At the r2SCAN+rVV10 level, PtRhSI5 (P-1) shows a theoretical density of 6.61 g cm⁻³, an energy above the convex hull of competing phases of 32 meV/atom and a cohesive energy of the solid of 3.07 eV/atom.
At the r2SCAN+rVV10 with independent particles and r2SCAN+rVV10's gap, where absorption reaches 1 per μm level, Na2PtI6 (P312) (remark: by direct transitions alone, 0.19 eV above the indirect gap) shows a photon energy at which the absorption coefficient reaches 1 μm⁻¹ of 1.21 eV.
At the r2SCAN+rVV10 level, (NH4)3Si4H8Cl3 (P2) shows an atomic volume of 11 Å^3/atom.
According to r2SCAN with spin-orbit coupling, 2H-barium nickelate has an energy gap from the r2SCAN meta-GGA with spin-orbit interaction of 1.62 eV.